DFT results

Formula  Space group  System  Method  Remark  Directionally averaged κ_L at 300 K from the r2SCAN+U phonon BTE with one element's mass altered [W/m·K]  Largest principal value of the r2SCAN+U BTE lattice thermal conductivity tensor at 300 K after mass substitution on one element [W/m·K]  Lowest directional κ_L at 300 K (r2SCAN+U, phonon BTE, one element's mass altered) [W/m·K]  Ratio of highest to lowest directional lattice thermal conductivity at 300 K from the Boltzmann transport equation with r2SCAN+U and a modified atomic mass for one element  Mean lattice thermal conductivity κ_l at 300 K with all elements monoisotopic and one assigned a different mass (Boltzmann transport, r2SCAN with a Hubbard U) [W/m·K]  a-axis phonon thermal conductivity κ_ph at T = 300 K (Boltzmann transport, r2SCAN with Hubbard U, one element's mass artificially changed) [W/m·K]
SrCu3O4  Pm-3n  temperature: 300, mass of: Sr, mass: 40.1  Boltzmann equation in r²SCAN+U, with Sr's mass set to 40.1  without scattering by spins  12.41  12.41  12.41  1.00  12.57  12.41
GdCu6O8Cl  Fm-3m, #225  temperature: 300, mass of: Cl, mass: 1.0  Boltzmann equation in r²SCAN+U, with Cl's mass set to 1  without scattering by electrons or spins; metallic, and in good metals electrons carry most of the heat; the lattice part leaves out scattering by electrons, so may be too high  11.22  11.22  11.22  1.00  11.36  11.22
CrUO4 (chromium uranate)  Pbcn, #60  temperature: 300, mass of: Cr, mass: 238.0  Boltzmann equation in r²SCAN+U, with Cr's mass set to 238  without scattering by spins  11.50  13.44  9.47  1.42  11.62  11.59
CrHf2O6  P-1  temperature: 300, mass of: Hf, mass: 91.2  Boltzmann equation in r²SCAN+U, with Hf's mass set to 91.2  without scattering by spins  12.43  14.64  9.70  1.51  12.46  14.37
FeTi2O5  Cmcm  temperature: 300, mass of: O, mass: 4.9  Boltzmann equation in r²SCAN+U, with O's mass set to 4.9  without scattering by spins  12.94  15.28  11.24  1.36  13.03  15.28
Mn2SnO4  P4322  temperature: 300, mass of: Sn, mass: 47.9  Boltzmann equation in r²SCAN+U, with Sn's mass set to 47.9  without scattering by spins  9.91  10.52  9.60  1.10  9.92  9.60
LiNiMnO4  Imma, #74  temperature: 300, grain: 20, mass of: Mn, mass: 120.0  Boltzmann equation in r²SCAN+U, with Mn's mass set to 120  without scattering by spins  20.16  25.50  15.85  1.61  20.45  19.14
BaNi2(AsO4)2  R-3, #148  temperature: 300, mass of: Ba, mass: 39.1  Boltzmann equation in r²SCAN+U, with Ba's mass set to 39.1  without scattering by spins  4.57  5.77  2.17  2.66  4.59  5.77